DFT results

tetragonal beryllium phosphide (Be₃P₂) (space group I4̄2d), ion: Be, by: vacancy, directions: 1
functional: a learned potential (on structures that it relaxed and DFT didn't)
E_m(V_Be) along the lowest-barrier path (MLIP): 0.62 eV